| Crystal | Space group | Functional | Remark | Mean Pd-site bond distance (CN = 12) [angstrom] |
|---|---|---|---|---|
| PdCo | C2/m | DFT-PBE | - | 2.683 |
| PdFe3 | C2/m | DFT-PBE | not the ground state | 2.656 |
| CoNi2Pd | P2/m, #10 | DFT-PBEsol | - | 2.543 |
| Ag5PdSn2 | Pm | DFT-PBEsol | - | 2.909 |